Zr2PdGa in P4/mmm; GGA-PBEsol; average DOS within approximately ±0.2 eV of the Fermi level: 0.656 states/eV per atom
Mo3Ta5(110) in P4/mmm, no. 123, 9.1 Å thick layer; r²SCAN; average DOS within approximately ±0.2 eV of the Fermi level: 0.771 states/eV per atom
Sn4PSe3(100) in I4/mmm, no. 139, 14.5 Å thick layer; EV93; average DOS within approximately ±0.2 eV of the Fermi level: 0.372 states/eV per atom
Al4Ni5Zr(110) in P4/mmm, no. 123, 4.1 Å thick layer; N12 (remark: doubtful); average DOS within approximately ±0.2 eV of the Fermi level: 0.697 states/eV per atom
IrRuCaSi2 in I-4m2, no. 119; v2-sregTM; average DOS within approximately ±0.2 eV of the Fermi level: 0.484 states/eV per atom
Pd5Pt(11-20) in P-6m2, no. 187, 6.8 Å thick layer; GGA-PBEsol; average DOS within approximately ±0.2 eV of the Fermi level: 2.078 states/eV per atom
Cu2AgCo3(11-20) in P3m1, no. 156, 6.4 Å thick layer; optB88-vdW; average DOS within approximately ±0.2 eV of the Fermi level: 0.953 states/eV per atom; spin polarization near EF: -63.69 %; largest atomic spin magnetic moment: 1.873 μ_B
Al3CuIr2Ru2(10-10) in R-3m, no. 166, 3.6 Å thick layer; GGA-PBEsol; average DOS within approximately ±0.2 eV of the Fermi level: 0.969 states/eV per atom
Zn2Pd5Si(100) in Pbam, no. 55, 8.1 Å thick layer; HSE12s; average DOS within approximately ±0.2 eV of the Fermi level: 0.299 states/eV per atom
Cu2Ag7(100) in C2/m, no. 12, 4.3 Å thick layer; r²SCAN (remark: doubtful); average DOS within approximately ±0.2 eV of the Fermi level: 0.327 states/eV per atom
FeZrSb(10-10) in P63mc, no. 186, 11.2 Å thick layer; HSE; average DOS within approximately ±0.2 eV of the Fermi level: 0.311 states/eV per atom; spin polarization near EF: -18.56 %; largest atomic spin magnetic moment: 3.129 μ_B
Ti6N5(110) in C2/m, no. 12, 12.8 Å thick layer; r²SCAN; average DOS within approximately ±0.2 eV of the Fermi level: 0.487 states/eV per atom